First-principles data

Formula & Case & Theory & Remark & Δ[E$_B$(O 1s) − E$_B$(In 3d)] (mean binding energies, relative to crystalline In$_2$O$_3$) [eV] & Change in the mean core-level separation E$_b$(O 1s) − E$_b$(Ga 2p) compared with the β-Ga$_2$O$_3$ crystal [eV] & Δ[E$_B$(O 1s) − E$_B$(Zn 2p)] (mean binding energies, relative to crystalline ZnO) [eV] \\
\hline
amorphous InGaZnO$_4$ & defect-free, quenched sample 6 & HSE06 ΔSCF on r2SCAN geometries & such values missed their lab check; a learned potential made the glass & 0.14 & -0.24 & -0.34 \\
amorphous In-Ga-Zn-O (In:Ga:Zn = 5:1:3) & defect-free, quenched sample 2 & LAK ΔSCF on r2SCAN geometries & such values missed their lab check; a learned potential made the glass & 0.02 & -0.39 & -0.58 \\
amorphous In-Ga-Zn-O (In:Ga:Zn = 1:3:2) & defect-free, quenched sample 1 & HSE06 ΔSCF on r2SCAN geometries & such values missed their lab check; a learned potential made the glass & 0.12 & -0.29 & -0.19 \\